{"compound": "AlIr", "space_group": "R3̄m", "method": "LDA", "D(E) averaged from about 0.2 eV below to about 0.2 eV above E_F [states/eV per atom]": 0.513, "mean Fermi velocity ⟨v_F⟩ [10⁵ m/s]": 7.022}